K2O21V8 (C2/m, No. 12)
functional: r2SCAN
linear pressure coefficient of Eg: -15.8 meV/GPa
calculated band-gap deformation potential dE_g/d ln V: 1.00 eV
calculated slope of the minimum direct gap vs. ln(V/V0): 0.38 eV
bulk modulus (K): 62.9 GPa

H8N2O8P2V (P4bm, No. 100)
functional: r2SCAN+U+rVV10
linear pressure coefficient of Eg: 8.9 meV/GPa
calculated band-gap deformation potential dE_g/d ln V: -0.39 eV
calculated slope of the minimum direct gap vs. ln(V/V0): -0.39 eV
normalized volume derivative of the magnetic moment, (V/M)(dM/dV): 0.07
bulk modulus (K): 43.4 GPa

CaNi2O14P4 (P1, No. 1)
functional: r2SCAN+U
linear pressure coefficient of Eg: 25.4 meV/GPa
calculated band-gap deformation potential dE_g/d ln V: -1.64 eV
calculated slope of the minimum direct gap vs. ln(V/V0): -1.64 eV
normalized volume derivative of the magnetic moment, (V/M)(dM/dV): 0.01
bulk modulus (K): 64.7 GPa

MgO5Te2 (Pbcn, No. 60)
functional: r2SCAN
linear pressure coefficient of Eg: -18.6 meV/GPa
calculated band-gap deformation potential dE_g/d ln V: 1.21 eV
calculated slope of the minimum direct gap vs. ln(V/V0): 1.21 eV
bulk modulus (K): 65.2 GPa

InMnO6Ta (P42nm, No. 102)
functional: r2SCAN+U
linear pressure coefficient of Eg: 30.5 meV/GPa
calculated band-gap deformation potential dE_g/d ln V: -6.71 eV
calculated slope of the minimum direct gap vs. ln(V/V0): -6.71 eV
normalized volume derivative of the magnetic moment, (V/M)(dM/dV): 0.60
bulk modulus (K): 220 GPa

Al2BiGaO6 (C2/c, No. 15)
functional: r2SCAN
linear pressure coefficient of Eg: 14.3 meV/GPa
calculated band-gap deformation potential dE_g/d ln V: -1.82 eV
bulk modulus (K): 127 GPa

C6H18Cl4MnN2 (P21/c, No. 14)
functional: r2SCAN+rVV10
linear pressure coefficient of Eg: -67.9 meV/GPa
calculated band-gap deformation potential dE_g/d ln V: 1.32 eV
calculated slope of the minimum direct gap vs. ln(V/V0): 1.20 eV
normalized volume derivative of the magnetic moment, (V/M)(dM/dV): 0.12
bulk modulus (K): 19.5 GPa

CaO6SnW (P-31c, No. 163)
functional: r2SCAN
linear pressure coefficient of Eg: 7.5 meV/GPa
calculated band-gap deformation potential dE_g/d ln V: -0.70 eV
calculated slope of the minimum direct gap vs. ln(V/V0): -1.01 eV
bulk modulus (K): 92.8 GPa